Computed values

InGaZnO4 [P2/m], Al on Ga's site next to a vacancy of O, Ga and Zn ordered in rows, charge +2, on the O site with 1 Ga at 1.94 Å and 3 In at 2.21 to 2.23 Å by r2SCAN -> avg. Bader charge (2 O sites, 3.7 Å from defect center) -1.26 e, Bader charge of one O atom 3.8 Å from the defect center -1.28 e, avg. Bader charge (2 Zn sites, 4.0 Å from defect center) 1.31 e, Bader charge of one Ga atom 4.0 Å from the defect center 1.89 e
amorphous SiO2 with a surface Si-CH3 density of 4.1 nm⁻², O atom (in O2; bonded to O, and to Si of the surface) of reacted O3 (split into CH3O (with CH3 from the slab, with no bond to the surface) and O2 (on C and Si)), adsorbed at an areal density of 0.69/nm² by r²SCAN on r²SCAN+rVV10 geometries (remark: one small patch, and a learned potential made the glass; other products may be lower) -> atoms-in-molecules (AIM) charge on O in the ground state -0.84 e, QTAIM charge of O in the presence of the core hole, including the hole's charge -0.46 e, change in adsorbate Bader electron population from the ground state to the core-hole state (overestimates electron transfer) 0.24
metal-insulator-metal stack (amorphous HfO2, TiN(001) electrodes, O excess of 5.2 atoms/nm²), O atom (bonded to 3 Hf at 1.98 to 2.31 Å; 4.9 Å from the defect's centre; 4.4 Å into the amorphous HfO2 from the electrode's outer plane) at an O vacancy (4.2 Å into the amorphous HfO2 from the electrode's outer plane) in a stack by r2SCAN (remark: one small model of the interface; the stack has a lower, rebuilt form; includes a wider rearrangement of the stack) -> oxygen net charge from Bader partitioning of the ground-state density -1.35 e, electron gain on the core-hole atom in bands within about 1 eV of the Fermi level 0.00
anatase (titanium dioxide), Ti-site Bi, q = +1 by r2SCAN -> avg. Bader charge (4 O sites, 2.0 Å from defect center) -1.15 e, avg. Bader charge (2 O sites, 2.1 Å from defect center) -1.14 e, avg. Bader charge (4 Ti sites, 3.2 Å from defect center) 2.32 e, avg. Bader charge (4 Ti sites, 3.9 Å from defect center) 2.33 e, Bader charge of one O atom 3.9 Å from the defect center -1.16 e, avg. Bader charge (2 O sites, 4.8 Å from defect center) -1.16 e